Calculated properties

When Er6Ni2Sn (space group Immm) is calculated with r2SCAN, the electron occupation of the 5d subshell per erbium atom is 2.1, the occupied Er 5d band centre relative to EF is -1.74 eV, the electron occupation of the 3d subshell per nickel atom is 8.8, the occupied Ni 3d band centre relative to EF is -2.19 eV, the electron occupation of the 5s subshell per tin atom is 1.3 and the occupied Sn 5s band centre relative to EF is -7.90 eV. We ran r2SCAN on Gd2SiO4Te (space group Pbcm) and found that its elastic modulus c11 is 224 GPa, its elastic modulus c12 is 95.0 GPa, its elastic modulus c13 is 72.4 GPa, its elastic modulus c22 is 197 GPa, its elastic modulus c23 is 69.1 GPa and its elastic modulus c33 is 183 GPa. We ran r²SCAN+rVV10 on Sr₄AsCl₅ (space group C2/m) and found that its formation energy relative to the convex hull is 48 meV atom⁻¹, its atomization energy per atom is 4.26 eV atom⁻¹ and its D_calc is 3.24 g/cm³. When CaPd₂Ga₂ (space group P4/nmm) is calculated with r2SCAN, the imaginary part of the interband dielectric function at 0.5 eV is 107, the imaginary part of the interband dielectric function at 0.75 eV is 57, the imaginary part of the interband dielectric function at 1 eV is 38, the imaginary part of the interband dielectric function at 1.25 eV is 28, the imaginary part of the interband dielectric function at 1.5 eV is 22 and the imaginary part of the interband dielectric function at 2 eV is 11. When BaOsH₉ (space group P6₃/mmc) is calculated with r2SCAN, the R at λ = 450 nm is 21 %, the R at λ = 550 nm is 21 %, the R at λ = 633 nm is 24 % and the R at λ = 650 nm is 26 %. We ran r²SCAN shifted to the HSE06 gap on BaSb₂B₄O₁₂ (space group C2/c) and found that its long-wavelength index of refraction is 1.72, its optical dielectric constant is 2.95, its real part of the complex refractive index at 589 nm is 1.74, its long-wavelength refractive-index anisotropy is 0.083, its refractive-index anisotropy at 589 nm is 0.086 and its Abbe number Vd is 59. We ran r2SCAN on Li3BaMnN3 (space group R-3) and found that its hole eff. mass (ab plane) is 4.6 mₑ. When Ba₅TaN₅ (space group Pbcm) is calculated with r²SCAN + spin-orbit coupling, the spin splitting ΔEVB is 0.00 meV, the spin-splitting coefficient αVB is 0.00 eV Å, the CB spin splitting is 0.00 meV and the spin-splitting parameter α of the conduction band is 0.00 eV Å. We ran HSE06 on Cu₅AgAu₆ (space group Immm) and found that its theoretical band gap Eg is 0.00 eV. When Y3Fe2Ge3 (space group Cmcm) is calculated with r2SCAN, the electron occupation of the 4p subshell per germanium atom is 3.2 and the occupied Ge 4p band centre relative to EF is -2.77 eV. We ran r2SCAN on Li₅Au₂Tl (space group I4/mmm) and found that its absorption cross section per unit volume of a small sphere in water from 400 to 700 nm is 15 μm²/μm³ and its absorption cross section per unit volume of a small sphere in water from 700 to 1350 nm is 2.8 μm²/μm³. We ran r2SCAN on Sr₂PtCuP₂ (space group P6̄m2) and found that its ΔEf is -1.10 eV atom⁻¹. When SrAl₂S₄ (strontium thioaluminate) (space group Fddd) is calculated with r2SCAN, the ratio of bulk to shear moduli (K/G) is 1.69, the speed of longitudinal sound waves is 5.36 km s⁻¹, the speed of sound (transverse waves) is 3.08 km s⁻¹, the average sound velocity is 3.43 km s⁻¹, the Debye characteristic temperature is 356 K and the κL,min is 0.78 W m⁻¹ K⁻¹. We ran r²SCAN+rVV10 on VOSe (space group P3m1) and found that its ρ × λ (worst axis) is 51.2 ×10⁻¹⁶ Ω m² and its current spin polarization is -10 %. We ran r2SCAN on SrMg₆Ag₄ (space group P6̄m2) and found that its hyperbolic window width is 0.00 eV and its mean imaginary dielectric constant ε₂ due to interband transitions at wavelengths of 800 to 2500 nm is 44. When Ag₂HgGeTe₂S₂ (space group Fmm2) is calculated with r²SCAN+rVV10, the imaginary part of the interband dielectric function at 3 eV is 6.0 and the imaginary part of the interband dielectric function at 5 eV is 7.7.